{"compound": "KAgF3", "space_group": "Pnma", "method": "r2SCAN", "effective mass of holes in the a direction [m0]": 0.89, "hole effective mass along the c axis [m0]": 1.1}
{"compound": "hexagonal La(OH)3", "space_group": "P63/m", "method": "r2SCAN", "basal-plane hole effective mass [m0]": 2.2, "hole effective mass along the c axis [m0]": 0.72}
{"compound": "alpha-PtI4", "method": "r²SCAN+rVV10", "hole effective mass along the c axis [m0]": 1.6, "effective mass of holes in the a direction [m0]": 2.5, "effective mass of holes in the b direction [m0]": 3.4}
{"compound": "Li2BeGeSe4", "space_group": "I-4", "method": "r2SCAN", "basal-plane hole effective mass [m0]": 0.87, "hole effective mass along the c axis [m0]": 0.53}
{"compound": "Li4ErTm3Te8", "space_group": "R-3m", "method": "r²SCAN+rVV10", "basal-plane hole effective mass [m0]": 0.53, "hole effective mass along the c axis [m0]": 0.63}
{"compound": "Li10Se4S", "space_group": "R-3m", "method": "r2SCAN", "basal-plane hole effective mass [m0]": 1.1, "hole effective mass along the c axis [m0]": 9.8}
{"compound": "BaAg2PdF6", "space_group": "C2/m", "method": "r2SCAN", "effective mass of holes in the b direction [m0]": 1.9, "hole effective mass along the c axis [m0]": 31}
{"compound": "InZrF5", "space_group": "P21/c", "method": "r2SCAN", "effective mass of holes in the b direction [m0]": 3.9, "hole effective mass at 3° from the c axis [m0]": 4.5, "hole effective mass at 3° from the normal to the bc plane [m0]": 19}
{"compound": "FrSr2Ta3O10", "space_group": "P4/mmm", "method": "r2SCAN", "basal-plane hole effective mass [m0]": 2.3, "hole effective mass along the c axis [m0]": 4.2}
{"compound": "RbTaOI4", "space_group": "C2", "method": "r²SCAN+rVV10", "effective mass of holes in the b direction [m0]": 0.36, "mh* at 13° from [101] [m0]": 3.4, "mh* at 18° from [10−1] [m0]": 13}
{"compound": "PbMgF6", "space_group": "R-3", "method": "r2SCAN", "basal-plane hole effective mass [m0]": 8.8, "hole effective mass along the c axis [m0]": 10}
{"compound": "WO2Cl2", "space_group": "Pmc21", "method": "r²SCAN+rVV10", "hole effective mass along the c axis [m0]": 1.3, "effective mass of holes in the a direction [m0]": 2.6, "effective mass of holes in the b direction [m0]": 8.8}
{"compound": "BiPdO3", "space_group": "P21/m", "method": "r2SCAN", "mh* at 12° from [10−1] [m0]": 0.96, "mh* at 7° from [101] [m0]": 2.1, "effective mass of holes in the b direction [m0]": 3.8}
{"compound": "CsRa2Co2F9", "space_group": "R3m", "method": "r²SCAN+U", "basal-plane hole effective mass [m0]": 38}
{"compound": "BaAgScSeS2", "space_group": "Cmcm", "method": "r2SCAN", "effective mass of holes in the a direction [m0]": 0.46, "hole effective mass along the c axis [m0]": 0.85, "effective mass of holes in the b direction [m0]": 4.0}
{"compound": "Na2MoS4", "space_group": "P21/m", "method": "r²SCAN+rVV10", "effective mass of holes in the b direction [m0]": 0.80, "valence-band hole effective mass at an angle of 16° to a [m0]": 2.0, "hole effective mass mh* at 16° from the (001) normal [m0]": 4.5}
{"compound": "K2CuF8", "space_group": "C2/m", "method": "r2SCAN", "effective mass of holes in the b direction [m0]": 16}
{"compound": "CrP4O12", "space_group": "P21", "method": "r²SCAN+U", "effective mass of holes in the b direction [m0]": 8.9, "hole effective mass mh* at 17° from the (001) normal [m0]": 12, "valence-band hole effective mass at an angle of 17° to a [m0]": 49}
{"compound": "BaGeWO6", "space_group": "P-31c", "method": "r2SCAN", "basal-plane hole effective mass [m0]": 2.6, "hole effective mass along the c axis [m0]": 1.6}
{"compound": "C8H11FN6O7", "space_group": "Cc", "method": "r²SCAN+rVV10", "hole effective mass along the c axis [m0]": 7.0}
{"compound": "ZrSnTe3", "space_group": "Pnma", "method": "r²SCAN+rVV10", "effective mass of holes in the b direction [m0]": 0.50, "effective mass of holes in the a direction [m0]": 0.84, "hole effective mass along the c axis [m0]": 3.4}
{"compound": "MnAlBr6", "space_group": "C2/m", "method": "r²SCAN+U+rVV10", "effective mass of holes in the a direction [m0]": 5.4, "effective mass of holes along c* [m0]": 8.0, "effective mass of holes in the b direction [m0]": 17}
{"compound": "LaAgTe2", "space_group": "P21/c", "method": "r²SCAN+rVV10", "mh* at 7° from [10−1] [m0]": 0.38, "effective mass of holes in the b direction [m0]": 1.0, "mh* at 11° from [101] [m0]": 1.7}
{"compound": "K2Ca2Si2O7", "space_group": "P-31m", "method": "r2SCAN", "basal-plane hole effective mass [m0]": 8.1, "hole effective mass along the c axis [m0]": 2.5}